Calculated properties

Compound & Space group & Case & Theory & Remark & E_surf [J/m2] \\
\hline
Ca₂Pd₂Au₃(001) & C2/m, no. 12 & 12.8 Å thin film & DFT-LDA & doubtful: it includes the strain energy of another functional's geometry & 1.66 \\
Rb2PdPtO4 & Amm2 & (010) surface, 7.3 Å film & r2SCAN meta-GGA & - & 0.22 \\
Mn₃Co(100) & I4/mmm, no. 139 & 3.5 Å thin film & MACE-MPA-0 (machine-learned potential) & - & 2.35 \\
ordered Cd₀.₂Zn₀.₈Se₀.₄Te₀.₆(112̄0) & R3m, no. 160 & 4.2 Å thin film & HSE06 hybrid DFT & - & 0.17 \\
V₅MoMn₄(101) & P4/mmm, no. 123 & 11.3 Å thin film & HSE06 hybrid DFT & doubtful: it includes the strain energy of another functional's geometry & 3.69 \\
Ni₃AgAl₄(110) & P4/mmm, no. 123 & 8.1 Å thin film & DFT-LDA & doubtful: it includes the strain energy of another functional's geometry & 1.77 \\
Ti₅AlSb₂(101) & I4/mcm, no. 140 & 6.9 Å thin film & HSE06 hybrid DFT & doubtful: it includes the strain energy of another functional's geometry & 1.74 \\
Ni₂Cu(001) & C2/c, no. 15 & 8.1 Å thin film & MACE-MPA-0 (machine-learned potential) & - & 1.81 \\
NiAl₂(100) & Immm, no. 71 & 4.7 Å thin film & r2SCAN meta-GGA & doubtful: it includes the strain energy of another functional's geometry & 1.72 \\
Ba₃Au₄Cu₂(010) & C2/m, no. 12 & 6.9 Å thin film & r2SCAN meta-GGA & - & 0.73 \\
Ca₃AuIn₃Ge₂(101̄0) & P6̄2m, no. 189 & 19.0 Å thin film & HSE06 hybrid DFT & doubtful: it includes the strain energy of another functional's geometry & 0.84 \\
MnP-type nickel monosilicide(001) & Pnma, no. 62 & 11.0 Å thin film & MACE-MPA-0 (machine-learned potential) & - & 1.89 \\